First-principles data

compound; system; functional; remark; energy relative to the polar o-phase (Pca2_1) [meV per formula unit]
monoclinic (P21/c) ZrO2 with La on 6.25% of cation sites and F on 3.12% of anion sites; cell and ions relaxed to zero stress, single Zr30La2O62F2 SQS cell; r²SCAN+rVV10; not checked against measurements; -15.0